First-principles data

## IrCoPtAl(110) slab in P4mm, #99, d$_{slab}$ = 3.9 Å
r2SCAN meta-GGA results
electronic density of states near the Fermi level (within about 0.2 eV): 0.655 states/eV per atom
largest local magnetic moment (spin contribution): 2.155 μB